non-crystalline In-Zn oxide of metal composition In:Zn = 1:2, O atom (neighbours Zn at 1.98 Å (which has 4 O), Zn at 1.99 Å (4 O), Zn at 2.02 Å (4 O), In at 2.15 Å (5 O)), melt-quench model no. 4, without defects / r2SCAN ΔSCF (remark: not checked against measurements; a learned potential made the glass) / oxygen 1s core-level binding energy minus its mean value in the film without defects: 0.47 eV
isolated (10-10)-oriented La2O3 film with 4 cation layers, taken from the hexagonal P-3m1 structure, Miller indices referred to a 3.9 × 3.9 × 6.1 Å cell, 2×1 surface cell, 5 H2O adsorbed per 48 Å² cell on each surface / LDA on r2SCAN+rVV10 geometries (remark: not checked against measurements; sensitive to the arrangement of H) / absolute difference in E_vac between the top and bottom surfaces: 0.00 eV
MgCp2 adsorbed on bare GaAs(110), adsorbed without dissociation, 0.74/nm² / RPBE-D3//r2SCAN+rVV10 (remark: the same calculation in r2SCAN+rVV10 missed its lab check; partly dissociated, with a bond stretched by over 18%) / Ead (negative values indicate attraction to the surface): -0.91 eV
amorphous In-Zn oxide (In:Zn = 1:5), O atom (bonded to 1 In and 4 Zn; to 4 Zn without the defect; 3.46 Å from the defect) at interstitial H (charge +1; as a hydroxyl; nearest metals Zn at 2.3 Å, Zn at 2.3 Å, Zn at 2.6 Å, Zn at 2.6 Å and Zn at 2.7 Å) / LAK on r2SCAN geometries (remark: such values missed their lab check; a learned potential made the glass; the sign means little, as η is near 1) / C_Q(¹⁷O): 0.97 MHz
second transition state in the aqueous cleavage of the Zn-O bond of Zn(OH)(H2O)2-OZn(OH)(H2O)2 (a cluster model of an oxide of In, Ga, Zn or Sn, such as IGZO or ITO) by H2SO4, 3 further explicit waters, etchant at 1 mol/L, its parts already together, a path on which the metal first binds the new group; at this point: Zn-O breaks / ωB97M-V/SMD//B3LYP-D4 / Wiberg index of the scissile Zn–O bond to the leaving group: 0.04 / intrinsic atomic orbital (IAO) charge on the Zn center: 1.56 e / intrinsic atomic orbital (IAO) charge of the departing oxygen: -1.04 e
the transition state of the gas-phase silylation Pt(CH3)2(CO)2 + Si2H6 → Pt(SiH3)(CH3)(CO)2 + SiH3CH3, singlet path, step 1 of 2 / ωB97X-D3(BJ) / Pt–C distance (bond broken in the reaction): 2.13 Å / Mayer bond order for the platinum–carbon bond that undergoes cleavage in the reaction: 0.82 / internuclear distance R(Si-Si) of the bond that undergoes scission: 2.44 Å / Mayer bond order of the Si-Si bond cleaved in the reaction: 0.88 / Pt–Si distance (bond formed in the reaction): 2.73 Å / Pt-Si MBO (bond formed on reaction): 0.21
4H-carborundum, complex formed by an O interstitial and Si on the C site (O_{i}–Si_{C}), 4H polytype, charge +1, spin 1/2, on the quasi-cubic site of C, about C1 symmetry, nucleus: Si with 3 C at 1.85 to 1.90 Å, 1 O at 1.96 Å and 1 Si at 2.28 Å, 2.28 Å from the atom with the most spin / hybrid DFT (HSE06) (remark: this charge is never the stable one; the isotropic part lacks core polarization) / smallest-magnitude principal value of the ²⁹Si hyperfine tensor: -19.8 MHz / ²⁹Si hyperfine parameter A2 (principal values ordered by magnitude): -23.1 MHz / ²⁹Si HF tensor principal value Aii (largest in magnitude): -92.9 MHz
gaseous S(OiPr)2, name: diisopropoxosulfur / binary-encounter-Bethe (BEB) theory on Hartree-Fock orbitals with an ωB97M-V threshold (remark: this method missed its lab check) / peak value of the total electron ionisation cross-section Q_ion: 21.5 Å²
fluorinated α-Al2O3(1-102), with 8.2 terminal F and 8.2 bridging F per nm², band of the skeletal bend at Al bonded to three F and three O (mixed with the motion of the slab's own bonds; Al-F stretch of F bonded to three Al; 2 modes per cell), 1.2 nm² per periodic cell / r2SCAN+rVV10 (remark: less sure, as it couples to atoms that were held) / fraction of the band's vibrational character from the assigned motion: 20 %
monoclinic HfO2(001) after fluorination, with 7.6 F atoms/nm² in bridge sites, surface Hf atom (bonded to 4 O and 2 F, and to F of the adsorbate; 1.0 Å below the adsorbate-free surface's top heavy atom) beside reacted MoF6 (split into F5Mo (on Hf and O) and F (on Hf)), coverage = 0.95/nm2 / PBEsol ΔSCF on r2SCAN+rVV10 geometries (remark: its lab check passed, but had no case like this; one of several forms of this termination; the surface is metastable, as it has a lower form; other products may be lower; less sure for a transition metal in a compound) / Hf 4f7/2 relative binding energy (substrate line set to zero): 0.17 eV
gas-phase dissociation BCl2(hmds)⁺ → BCl2 + hmds⁺ (rearranged), hmds: bis(trimethylsilyl)amido / ωB97M-V//ωB97X-D3(BJ) (remark: not checked against measurements) / dissociation energy D_0: 2.75 eV
amorphous Ga-Zn oxide (Ga:Zn = 2:1), O atom (neighbours Ga at 1.79 Å (which has 4 O), Ga at 1.82 Å (5 O); 3.53 Å from the defect) at an O vacancy with one H 3.0 Å away (charge -1; as H on metal; the missing O was bonded to 2 Ga and 2 Zn; the metals nearest to the vacant site are Ga at 1.1 Å, Ga at 1.7 Å, Zn at 2.5 Å, Ga at 3.2 Å and Zn at 3.4 Å) / HSE06 ΔSCF on r2SCAN geometries (remark: not checked against measurements; a learned potential made the glass; metals trap two of the electrons; includes a lasting rearrangement of the glass; without the cell's charged background, about 0.2 eV higher per unit of positive charge) / oxygen 1s core-level binding energy minus its mean value in the film without defects: -1.03 eV
amorphous In-Ga-Zn oxide (In:Ga:Zn = 2:1:3), O atom (bonded to 3 In; 2.99 Å from the defect) at an O vacancy with one H 3.7 Å away (charge +1; as H on metal; the missing O was bonded to 3 In and 2 Zn; the metals nearest to the vacant site are Zn at 2.2 Å, In at 2.2 Å, In at 2.3 Å, In at 2.5 Å and Zn at 2.5 Å) / DFT (r2SCAN) (remark: not checked against measurements; a learned potential made the glass; without the cell's charged background, about 0.2 eV higher per unit of positive charge; with the core hole its sign may differ) / O 1s binding energy shift without final-state effects, relative to the O average in the defect-free film: -0.21 eV / O 1s binding energy shift without final-state effects, relative to the same atom in the absence of the defect: 0.03 eV
Bi3SbTe6 (space group R-3m), interstitial Mo, an ordered alloy, in the growth that favours it most, with chemical potentials relative to the elements of -0.48 eV for Mo / r2SCAN+rVV10 with HSE06 band edges (remark: a lower state may be missing; not checked against measurements) / energy of formation for net charge +6 with the electron chemical potential at the VBM: 2.14 eV / energy of formation for net charge +3 with the electron chemical potential at the VBM: 1.15 eV / energy of formation for net charge +2 with the electron chemical potential at the VBM: 1.58 eV / energy of formation for net charge +1 with the electron chemical potential at the VBM: 2.18 eV / energy of formation for net charge 0 with the electron chemical potential at the VBM: 2.80 eV / energy of formation for net charge -4 with the electron chemical potential at the VBM: 6.25 eV
clean, symmetrically dimerized (2×1) diamond(100) surface, Cl atom (bonded to Hf; Cl-Hf 2.31 Å; one of 2 alike) of intact adsorbed HfCl4, coverage = 0.99/nm2 / PBEsol ΔSCF on r2SCAN+rVV10 geometries (remark: not checked against measurements; a lower magnetic state wasn't used) / Cl 2p3/2 core-level shift (CLS) from the line of Cl bound to Hf in gas-phase HfCl4: -1.43 eV
gas-phase proton-transfer reaction Al(C2H5)2Cl + HCl → Al(C2H5)Cl2 + C2H6 / r2SCAN-D4//ωB97X-D3(BJ) (remark: the same calculation in ωB97M-V missed its lab check on activation energies) / singlet TS enthalpy relative to isolated reactants (T = 298 K): -18.4 kJ mol⁻¹